DFT results

When a Si atom (bonded to 3 O at 1.62 to 1.68 Å and 1 N at 1.75 Å; 4.4 Å from the defect's centre; 2.8 Å into the amorphous Si4O5N2 from the interface) at interstitial H (charge +1; 4.9 Å into the amorphous Si4O5N2 from the interface) in a stack of Si4O5N2-on-silicon system with (001) substrate orientation is calculated with hybrid DFT (HSE06) (remark: one small model of the interface), the ground-state IAO charge of Si is 1.74 e.
When the etch step (*O)3Si(OH) + H2O(g) + NH3(g) → (*O)2Si(OH)2 + *OH + NH3(g) (H2O breaking the Si-O back bond, with NH3 as the proton's relay) on amorphous SiO2 with a surface OH density of 4.1 nm⁻² (at the Si atom initially coordinated to four O atoms at 1.59, 1.62, 1.64 and 1.65 Å, breaking the 1.62 Å bond, 1.45 nm² supercell) is calculated with HSE06-D3(BJ)//r2SCAN+rVV10 with a ωB97M-V cluster correction (remark: r2SCAN+rVV10 missed its lab check on barriers; one patch of a glass that a learned potential made; one site of one small amorphous model; the saddle covers only part of the step; the surface is metastable, as it has a lower form), the activation barrier relative to the adsorbed reactants is 1.12 eV, the ΔETS vs. isolated reactants is -0.38 eV and the Ea,rev (from adsorbed products) is 0.17 eV.
We ran harmonic transition-state theory on optB88-vdW//rev-vdW-DF2 on the reaction CH3CH* + O* → CH3C* + OH* on Ru(0001) (remark: the same calculation in rev-vdW-DF2 missed its lab check on barriers) and found that its log₁₀(k1/s⁻¹), forward step, per site with θ = 1 for each adsorbed reactant, T = 200 °C is -2.7, its log₁₀(k1/s⁻¹), forward step, per site with θ = 1 for each adsorbed reactant, T = 300 °C is 0.1, its log₁₀(k1/s⁻¹), forward step, per site with θ = 1 for each adsorbed reactant, T = 400 °C is 2.1 and its log10 of the reverse rate constant in s⁻¹ at 300 °C, per site at unit coverages is -0.7.
When a defect pair of substitutional sulfur and a chlorine interstitial defect in Si (q = 0, S = 1/2, approximate Cs symmetry) is calculated with PBEsol on HSE06 geometries, the spin population summed over all Cl atoms is 0.02 electrons, the spin population summed over all S atoms is 0.02 electrons and the spin population summed over all Si atoms is 0.96 electrons.
We ran transition-state theory on ωB97M(2)//ωB97M-V on the gas-phase reaction Hf(MeCp)2Me(OMe) + NH3 → Hf(MeCp)2Me(NH2) + MeOH (remark: not checked against measurements; the barrier from the reactants' complex may be much higher) and found that its log10(k′/s⁻¹), with k′ the pseudo-first-order rate constant at 100 Pa co-reactant and 200 °C is -7.4, its log10(k′/s⁻¹), with k′ the pseudo-first-order rate constant at 100 Pa co-reactant and 300 °C is -5.9 and its log10(k′/s⁻¹), with k′ the pseudo-first-order rate constant at 100 Pa co-reactant and 400 °C is -4.8.
When the reaction of adsorbed H2O with adsorbed O to form 2 adsorbed OH on silicon-terminated NbSi2(10-12) is calculated with RPBE//rev-vdW-DF2 (remark: not checked against measurements; the surface itself rearranges), the energy change of the surface reaction, each species adsorbed on its own is -0.57 eV.
When the reaction Ru(tmm)(CO)3 → Ru(tmm)(CO)2* + CO (Ru(tmm)(CO)3 = tricarbonyl(trimethylenemethane)ruthenium) at a full inhibitor layer of acetic acid (bound by AcOH + OH* → C2H3O2* + H2O; 6.7 per nm²), less one molecule per cell, on amorphous HfO2 with 6.7 OH/nm² (surface cell area 1.19 nm², p = 10 Pa) is calculated with transition-state theory on ωB97M-V//r2SCAN+rVV10 (remark: not checked against measurements; a surface atom is drawn up, over an unknown barrier; from a constrained structure, not a true saddle; one patch of a glass that a learned potential made; the final products' energy is unknown; with estimated vibrations), the log10 of the net rate per site in s⁻¹ at 150 °C, ignoring competing reactions is -54.2, the log10 of the net rate per site in s⁻¹ at 250 °C, ignoring competing reactions is -43.9 and the log10 of the net rate per site in s⁻¹ at 350 °C, ignoring competing reactions is -36.9.
When an O atom (bonded to 1 In, 1 Ga and 2 Zn; 3.39 Å from the defect) at interstitial H (charge +1; as a hydroxyl; nearest metals Zn at 2.3 Å, Zn at 2.4 Å, In at 2.6 Å, Zn at 2.7 Å and Ga at 2.9 Å) in amorphous InGaZnO4 of low density (4.75 g/cm³) is calculated with HSE06 on r2SCAN geometries (remark: such values missed their lab check; a learned potential made the glass), the oxygen-17 quadrupolar coupling C_Q is -2.88 MHz.